Simulation summary

monoclinic ZrO2 [P21/c], F on O's site next to interstitial H, charge 0, on the O site with 3 Zr at 2.05 to 2.16 Å, atom: F with 3 Zr at 2.17 to 2.31 Å and 6 O at 2.54 to 2.81 Å, part of the defect
functional: r2SCAN ΔSCF
remark: such values missed their lab check, which had only other elements
F 1s BE shift referenced to the fluorine-on-oxygen defect with charge +1: -0.55 eV
initial-state F 1s binding-energy shift with respect to the F_O defect with charge +1: -0.43 eV
final-state contribution to the F 1s core-level shift relative to F on the O site in charge state +1: -0.12 eV